Formula  Symmetry  Functional  DOS near EF (about ±0.4 eV) [states/eV per atom]
cubic NiInSn  F-43m, no. 216  TM  0.399